PBE0-D3(BJ)//ωB97X-D3(BJ) predicts that gaseous TaCl3Br⁻ (triplet, anion of: bromotrichlorotantalum) (remark: the singlet is spin-contaminated, so the true gap may differ much; a ground state's spin is unsure) has a singlet energy relative to the triplet (without ZPE) of 0.23 eV.

PBE0-D3(BJ)//ωB97X-D3(BJ) gives gaseous ZrI3⁻ (triplet, anion of: zirconium triiodide) (remark: the singlet is spin-contaminated, so the true gap may differ much; a ground state's spin is unsure) a singlet energy relative to the triplet (without ZPE) of 0.20 eV.

ωB97M-V//ωB97X-D3(BJ) gives gaseous PdCl⁺ (triplet, cation of: palladium monochloride) (remark: the singlet is spin-contaminated, so the true gap is probably about twice this) a singlet energy relative to the triplet (without ZPE) of 0.17 eV.

PBE0-D3(BJ)//ωB97X-D3(BJ) gives gaseous MoCl3(NCMe)⁺ (triplet, cation of: (acetonitrile)trichloromolybdenum) (remark: the singlet is spin-contaminated, so the true gap is probably about twice this) a singlet energy relative to the triplet (without ZPE) of 0.33 eV.

B2GP-PLYP-D3(BJ)//ωB97X-D3(BJ) gives gaseous NClBr⁻ (triplet, in loosely held pieces, anion of: bromochloronitrogen) a singlet energy relative to the triplet (without ZPE) of 0.37 eV.

ωB97M-V//ωB97X-D3(BJ) gives gaseous IrF6⁺ (triplet, cation of: iridium hexafluoride) (remark: the singlet is spin-contaminated, so the true gap is probably about twice this) a singlet energy relative to the triplet (without ZPE) of 0.25 eV.

r²SCAN-D4//ωB97X-D3(BJ) gives gaseous ReO(OH) (name: hydroxooxorhenium) (remark: the singlet is spin-contaminated, so the true gap is probably about twice this) a singlet energy relative to the triplet (without ZPE) of 0.17 eV.

ωB97M-V//ωB97X-D3(BJ) predicts that gaseous Rh(NH2)2⁻ (triplet, anion of: diamidorhodium) (remark: the singlet is spin-contaminated, so the true gap may differ much; a ground state's spin is unsure) has a singlet energy relative to the triplet (without ZPE) of 0.05 eV.

r²SCAN-D4//ωB97X-D3(BJ) predicts that gaseous Te(SiH3)⁺ (triplet, cation of: (silyl)tellurium) (remark: the singlet is spin-contaminated, so the true gap is probably about twice this) has a singlet energy relative to the triplet (without ZPE) of 0.33 eV.

B2GP-PLYP-D3(BJ)//ωB97X-D3(BJ) predicts that gaseous TiMeF2⁻ (triplet, anion of: difluoro(methyl)titanium) (remark: the singlet is spin-contaminated, so the true gap may differ much; a ground state's spin is unsure) has a singlet energy relative to the triplet (without ZPE) of 0.14 eV.

PBE0-D3(BJ)//ωB97X-D3(BJ) predicts that gaseous MoCp2Me⁺ (triplet, cation of: bis(cyclopentadienyl)(methyl)molybdenum) (remark: a ground state's spin is unsure) has a singlet energy relative to the triplet (without ZPE) of 0.20 eV.

PBE0-D3(BJ)//ωB97X-D3(BJ) predicts that gaseous IrF2Cl2⁻ (triplet, anion of: dichlorodifluoroiridium) (remark: the singlet is spin-contaminated, so the true gap is probably about twice this) has a singlet energy relative to the triplet (without ZPE) of 0.36 eV.

ωB97M-V//ωB97X-D3(BJ) gives gaseous VMe3 (name: trimethylvanadium) (remark: the singlet is spin-contaminated, so the true gap is probably about twice this) a singlet energy relative to the triplet (without ZPE) of 0.42 eV.

B2GP-PLYP-D3(BJ)//ωB97X-D3(BJ) gives gaseous SeOCl⁻ (triplet, anion of: chlorooxoselenium) (remark: a ground state's spin is unsure) a singlet energy relative to the triplet (without ZPE) of 0.09 eV.

PBE0-D3(BJ)//ωB97X-D3(BJ) predicts that gaseous MoSF3⁻ (triplet, anion of: trifluorosulfidomolybdenum) (remark: the singlet is spin-contaminated, so the true gap is probably about twice this) has a singlet energy relative to the triplet (without ZPE) of 0.33 eV.

PBE0-D3(BJ)//ωB97X-D3(BJ) predicts that gaseous PtOCl⁻ (triplet, anion of: chlorooxoplatinum) (remark: the singlet is spin-contaminated, so the true gap is probably about twice this) has a singlet energy relative to the triplet (without ZPE) of 0.31 eV.